{"compound": "H2_i molecule in a-In-Ga-Zn-O at an In:Ga:Zn atomic ratio of 2:2:1", "method": "HISS", "remark": "a learned potential made the glass; not checked against measurements", "site-to-site standard deviation of the lowest activation energy for a single H2 hop (sites beside voids, charge 0) [eV]": 0.28, "std. dev. among sites neighboring voids of the lowest single-hop activation barrier from H2 to one metal-coordinated H plus a hydroxyl (charge 0) [eV]": 0.33}
{"compound": "an interstitial H2 molecule in amorphous In-Ga oxide (In:Ga = 2:1)", "method": "HSE06 hybrid DFT", "remark": "a learned potential made the glass; not checked against measurements", "std. dev. among sites neighboring voids of the lowest single-hop activation barrier from H2 to one metal-coordinated H plus a hydroxyl (charge 0) [eV]": 0.25, "site-to-site standard deviation of the lowest activation energy for a single H2 hop (sites beside voids, charge 0) [eV]": 0.37}
{"compound": "H2_i molecule in a-In-Ga-Zn-O at an In:Ga:Zn atomic ratio of 2:1:3", "method": "HSE06 (relaxed in HSE06)", "remark": "a learned potential made the glass; not checked against measurements", "std. dev. among sites neighboring voids of the lowest single-hop activation barrier from H2 to one metal-coordinated H plus a hydroxyl (charge 0) [eV]": 0.18, "site-to-site standard deviation of the lowest activation energy for a single H2 hop (sites beside voids, charge 0) [eV]": 0.37}
{"compound": "interstitial H2 molecule in a-InGaO with In:Ga = 1:2", "method": "DD-PBE0", "remark": "a learned potential made the glass; not checked against measurements", "std. dev. among sites neighboring voids of the lowest single-hop activation barrier from H2 to one metal-coordinated H plus a hydroxyl (charge 0) [eV]": 0.19, "site-to-site standard deviation of the lowest activation energy for a single H2 hop (sites beside voids, charge 0) [eV]": 0.55}
{"compound": "an interstitial H2 molecule in amorphous In2O3", "method": "DD-PBE0", "remark": "a learned potential made the glass; not checked against measurements", "site-to-site standard deviation of the lowest activation energy for a single H2 hop (sites beside voids, charge 0) [eV]": 0.37, "std. dev. among sites neighboring voids of the lowest single-hop activation barrier from H2 to one metal-coordinated H plus a hydroxyl (charge 0) [eV]": 0.03}
{"compound": "interstitial H2 molecule in a-InZnO with In:Zn = 5:1", "method": "HISS", "remark": "a learned potential made the glass; not checked against measurements", "std. dev. among sites neighboring voids of the lowest single-hop activation barrier from H2 to one metal-coordinated H plus a hydroxyl (charge 0) [eV]": 0.26, "site-to-site standard deviation of the lowest activation energy for a single H2 hop (sites beside voids, charge 0) [eV]": 0.51}
{"compound": "H2_i molecule in a-In-Ga-Zn-O at an In:Ga:Zn atomic ratio of 5:1:6", "method": "HSE06 (relaxed in HSE06)", "remark": "a learned potential made the glass; not checked against measurements", "std. dev. among sites neighboring voids of the lowest single-hop activation barrier from H2 to one metal-coordinated H plus a hydroxyl (charge 0) [eV]": 0.24, "site-to-site standard deviation of the lowest activation energy for a single H2 hop (sites beside voids, charge 0) [eV]": 0.33}
{"compound": "interstitial H2 molecule in a-InZnO with In:Zn = 1:5", "method": "r2SCAN meta-GGA", "remark": "a learned potential made the glass; not checked against measurements", "std. dev. among sites neighboring voids of the lowest single-hop activation barrier from H2 to one metal-coordinated H plus a hydroxyl (charge 0) [eV]": 0.17, "site-to-site standard deviation of the lowest activation energy for a single H2 hop (sites beside voids, charge 0) [eV]": 0.14}
{"compound": "an interstitial H2 molecule in amorphous In-Ga-Zn oxide (In:Ga:Zn = 2:1:1)", "method": "DD-PBE0", "remark": "a learned potential made the glass; not checked against measurements", "std. dev. among sites neighboring voids of the lowest single-hop activation barrier from H2 to one metal-coordinated H plus a hydroxyl (charge 0) [eV]": 0.18, "site-to-site standard deviation of the lowest activation energy for a single H2 hop (sites beside voids, charge 0) [eV]": 0.32}
{"compound": "(H2)_i in low-density a-InGaZnO4 (ρ = 5.24 g cm⁻³)", "method": "r2SCAN meta-GGA", "remark": "a learned potential made the glass; not checked against measurements", "std. dev. among sites neighboring voids of the lowest single-hop activation barrier from H2 to one metal-coordinated H plus a hydroxyl (charge 0) [eV]": 0.22, "site-to-site standard deviation of the lowest activation energy for a single H2 hop (sites beside voids, charge 0) [eV]": 0.56}
{"compound": "H2_i molecule in a-In-Ga-Zn-O at an In:Ga:Zn atomic ratio of 3:1:1", "method": "HSE06 (relaxed in HSE06)", "remark": "a learned potential made the glass; not checked against measurements", "std. dev. among sites neighboring voids of the lowest single-hop activation barrier from H2 to one metal-coordinated H plus a hydroxyl (charge 0) [eV]": 0.20, "site-to-site standard deviation of the lowest activation energy for a single H2 hop (sites beside voids, charge 0) [eV]": 0.56}
{"compound": "H2_i molecule in a-In-Ga-Zn-O at an In:Ga:Zn atomic ratio of 2:1:2", "method": "r2SCAN meta-GGA", "remark": "a learned potential made the glass; not checked against measurements", "std. dev. among sites neighboring voids of the lowest single-hop activation barrier from H2 to one metal-coordinated H plus a hydroxyl (charge 0) [eV]": 0.03, "site-to-site standard deviation of the lowest activation energy for a single H2 hop (sites beside voids, charge 0) [eV]": 0.28}
{"compound": "interstitial H2 molecule in a-InGaO with In:Ga = 1:1", "method": "DD-PBE0", "remark": "a learned potential made the glass; not checked against measurements", "std. dev. among sites neighboring voids of the lowest single-hop activation barrier from H2 to one metal-coordinated H plus a hydroxyl (charge 0) [eV]": 0.13, "site-to-site standard deviation of the lowest activation energy for a single H2 hop (sites beside voids, charge 0) [eV]": 0.40}
{"compound": "H2_i molecule in a-In-Ga-Zn-O at an In:Ga:Zn atomic ratio of 1:4:1", "method": "DD-PBE0", "remark": "a learned potential made the glass; not checked against measurements", "site-to-site standard deviation of the lowest activation energy for a single H2 hop (sites beside voids, charge 0) [eV]": 0.54, "std. dev. among sites neighboring voids of the lowest single-hop activation barrier from H2 to one metal-coordinated H plus a hydroxyl (charge 0) [eV]": 0.33}
{"compound": "an interstitial H2 molecule in amorphous In-Ga-Zn oxide (In:Ga:Zn = 4:1:1)", "method": "HISS", "remark": "a learned potential made the glass; not checked against measurements", "std. dev. among sites neighboring voids of the lowest single-hop activation barrier from H2 to one metal-coordinated H plus a hydroxyl (charge 0) [eV]": 0.26, "site-to-site standard deviation of the lowest activation energy for a single H2 hop (sites beside voids, charge 0) [eV]": 0.57}
{"compound": "interstitial H2 molecule in a-InGaO with In:Ga = 3:1", "method": "r2SCAN meta-GGA", "remark": "a learned potential made the glass; not checked against measurements", "std. dev. among sites neighboring voids of the lowest single-hop activation barrier from H2 to one metal-coordinated H plus a hydroxyl (charge 0) [eV]": 0.16, "site-to-site standard deviation of the lowest activation energy for a single H2 hop (sites beside voids, charge 0) [eV]": 0.69}